Computed values

non-crystalline In–Ga–Zn oxide with [In]:[Ga]:[Zn] = 3:2:1, In atom (bonded to 5 O; to 6 O without the defect; 2.54 Å from the defect) at an O vacancy with one H 2.4 Å away (charge -1; as H on metal; the missing O was bonded to 1 In, 1 Ga and 2 Zn; the metals nearest to the vacant site are In at 1.7 Å, In at 1.9 Å, Ga at 2.5 Å, In at 2.5 Å and In at 3.4 Å)
functional: r²SCAN
remark: such values missed their lab check, which had only other elements; a learned potential made the glass; it may ionize in a larger cell; metals trap two of the electrons, and in HSE06 such forms are almost never as stable as charge +1
QCC C_Q for In-115: 297 MHz
quadrupole asymmetry parameter η: 0.78